Calculated properties

When NbMoWSe₆ in Cm is calculated with vdW-DF2 (remark: doubtful: it includes the strain energy of another functional's geometry), the NbMo₂Se₆–NbW₂Se₆ mixing energy (Cm endmembers as reference) is -1.647 meV per atom.